crystal & method & work of interfacial separation [J m⁻²] & shortest interatomic distance across the interface [Å] & potential step due to the interface dipole [eV] \\
\hline
Sr2ZnN2(001) covered by RbMnF3(100) & r²SCAN+rVV10 & 1.28 & 1.94 & 1.62 \\